IrBiSe (001) (space group P213, no. 198), 6.3-Å-thick slab
functional: DFT-PBEsol
CBM depth below vacuum: 4.29 eV

Pb2SnSTe2 (space group P3m1), (11-20) surface, 4.4 Å film
functional: MS1
CBM depth below vacuum: 3.40 eV

InGaWO6 (space group P-421m), (100) surface, 4.7 Å film
functional: HISS+SOC
CBM depth below vacuum: 4.77 eV

Sr2Sb2Te (101) (space group I4/mmm, no. 139), 12.5-Å-thick slab
functional: hybrid DFT (HSE06)
CBM depth below vacuum: 2.46 eV

SrMg5P4 (11-20) (space group P-3m1, no. 164), 6.3-Å-thick slab
functional: HLE16
CBM depth below vacuum: 3.45 eV

Rb2SbF5 (space group Cmcm), (001) surface, 10.2 Å film
functional: DFT-PBEsol
CBM depth below vacuum: 1.80 eV

FrLiMgTe2 (100) (space group I-4m2, no. 119), 11.5-Å-thick slab
functional: hybrid DFT (HSE06)
remark: doubtful: the cells may differ in a second way, such as a distortion that only some of them made, so their differences needn't come from the stated change
CBM depth below vacuum: 2.66 eV

chalcopyrite GaAlAs2 (110) (space group I-42d, no. 122), 18.0-Å-thick slab
functional: HISS+SOC
CBM depth below vacuum: 4.00 eV

Sr2RuH6 (space group Fm-3m), (110) surface, 10.6 Å film
functional: TM
CBM depth below vacuum: 1.93 eV

KInTe2 (100) (space group I4/mcm, no. 140), 4.3-Å-thick slab
functional: hybrid DFT (HSE06)
CBM depth below vacuum: 3.09 eV

Ca2PbBr6 (space group C2/m, no. 12), ultrathin sheet, 2-layer
functional: r2SCAN+D3(BJ)
CBM depth below vacuum: 3.26 eV

MgZnS2 (110) (space group I-42d, no. 122), 3.9-Å-thick slab
functional: DFT (r2SCAN)
CBM depth below vacuum: 2.95 eV

beta-lithium aluminum hydride (001), 7.8-Å-thick slab
functional: rev-vdW-DF2
CBM depth below vacuum: 2.31 eV

LaFeF6 (001) (space group Fm-3m, no. 225), 4.3-Å-thick slab
functional: EV93
CBM depth below vacuum: 4.86 eV

calcium nitride (10-10) (space group R-3c, no. 167), 7.1-Å-thick slab
functional: DFT (r2SCAN)
CBM depth below vacuum: 1.90 eV

HfFe4Ge6 (001) (space group I-42m, no. 121), 8.6-Å-thick slab
functional: HISS
CBM depth below vacuum: 4.68 eV

Pt3Se4Te2, vanadium substitutional on platinum (next to 3 Se and 3 Te) in a sheet, substituted fraction x = 1/9
functional: HISS
remark: doubtful
CBM depth below vacuum: 5.09 eV

In3Al2P2As3 (100) (space group Imm2, no. 44), 6.2-Å-thick slab
functional: HISS
CBM depth below vacuum: 4.60 eV

Te2As2Se, neutral Te-on-Se antisite in a sheet, 60-atom cell
functional: WC
CBM depth below vacuum: 4.08 eV

KGeNO (100) (space group Pca21, no. 29), 11.5-Å-thick slab
functional: DFT (r2SCAN)
CBM depth below vacuum: 2.16 eV

Ge2STe (100) (space group P21/m, no. 11), 11.5-Å-thick slab
functional: LAK
CBM depth below vacuum: 3.39 eV

SnGe4Si (010) (space group Cm, no. 8), H-terminated 4.1 Å slab
functional: DFT-PBEsol
CBM depth below vacuum: 3.10 eV

CaMgP2Se6 (space group R3, no. 146), ultrathin sheet, 2-layer
functional: vdW-DF-cx
CBM depth below vacuum: 3.82 eV

BaCa3Se4 (space group P4/mmm), (110) surface, 6.1 Å film
functional: DFT (r2SCAN)
CBM depth below vacuum: 1.93 eV

WMoSe2Te2 (space group Cm), sheet, 3 layers
functional: MS2
remark: doubtful
CBM depth below vacuum: 3.90 eV

cesium hexafluoroiodate(V) (space group R-3, no. 148), (11-20)-oriented surface, 4.1-Å-thick slab
functional: HLE16
CBM depth below vacuum: 5.75 eV

tin (0001) (space group P63/mmc, no. 194), H-terminated 3.8 Å slab
functional: DFT (r2SCAN)
CBM depth below vacuum: 4.17 eV

Bi2Se2Te, sulfur substitutional on selenium (6-fold site) in a sheet, substituted fraction x = 1/14
functional: N12-SX
remark: doubtful
CBM depth below vacuum: 4.12 eV

ScInSe2 (space group R3m), (11-20) surface, 7.6 Å film
functional: MVS
CBM depth below vacuum: 3.95 eV

Al5P3Sb2 (100) (space group Imm2, no. 44), 4.1-Å-thick slab
functional: DFT (LDA)
CBM depth below vacuum: 3.92 eV

CaMnF6 (space group Fm-3m), (001) surface, 4.0 Å film
functional: DFT (r2SCAN)
CBM depth below vacuum: 5.89 eV

mercury sulfide (110) (space group P42/mnm, no. 136), 12.7-Å-thick slab
functional: r2SCAN+D3(BJ)
CBM depth below vacuum: 5.10 eV